At the PBEsol on HSE06 geometries level, a Si vacancy with added 2 H (charge 0; 3.0 Å into the 4H-SiC from the interface at the Si face (0001) of 4H-SiC; nearest its centre are H at 0.9 Å, H at 0.9 Å and C at 1.9 Å) in a stack of SiO2 on polar 4H-SiC surfaces (remark: atoms' shifts narrowly missed their lab check; one small model of the interface) shows an initial-state C 1s binding-energy shift caused by the defect (one atom 1.9 Å from the defect's centre) of -0.27 eV, an initial-state C 1s binding-energy shift caused by the defect (one atom 2.0 Å from the defect's centre) of -0.33 eV, an initial-state C 1s binding-energy shift caused by the defect (one atom 2.3 Å from the defect's centre) of 0.37 eV, an initial-state C 1s binding-energy shift caused by the defect (one atom 2.4 Å from the defect's centre) of 0.33 eV, an initial-state Si 2p binding-energy shift caused by the defect (one atom 2.8 Å from the defect's centre) of -0.07 eV and an initial-state Si 2p binding-energy shift caused by the defect (mean over 3 atoms 2.9 Å from the defect's centre) of -0.07 eV.